First-principles data

Within optB88-vdW, MgCd3As8 (space group C222) (remark: doubtful: it includes the strain energy of another functional's geometry) is found to have a mixing energy relative to CdAs2 and MgAs2 in the I4122 structure of 1.060 meV/atom.